[GGA-PBEsol] trigonal Cu₇Ag₂ [P3̄1m], +1.5% shear, axes [0001] and [11̄00] (remark: doubtful): mean density of states in a window of roughly ±0.2 eV centred on E_F = 0.268 states/eV per atom
[rVV10] monoclinic C₁₃H₉BrN₂O₂Se [P2₁/c]: compression modulus = 15 GPa
[SOGGA] triclinic C₁₀H₂₂MnN₄O₁₆P₄ [P1̄] (remark: doubtful): effective mass of electrons = 7.46 m_e
[r²SCAN] orthorhombic Cu₂CdTiSe₂Te₂ [Fmm2]: mean atomic volume = 26.0 Å3/atom